At the r2SCAN ΔSCF on r2SCAN+rVV10 geometries level, a surface Ru atom (bonded to 9 Ru, and to Hf of the adsorbate; 0.1 Å below the adsorbate-free surface's top heavy atom) beside intact adsorbed Hf(OEt)4 on clean Ru(0001) surface (coverage 0.63 per nm²) (remark: its lab check passed, but had no case like this) shows a Ru 3d5/2 core-level binding energy relative to EF (calibrated against one experimental peak) of 279.48 eV, a Ru 3d5/2 binding energy shift relative to the substrate peak of -0.51 eV, a Ru 3d5/2 core-level shift excluding final-state screening, relative to the same line of the substrate of -0.56 eV and a final-state term of ΔEB(Ru 3d5/2) relative to the substrate peak of 0.05 eV.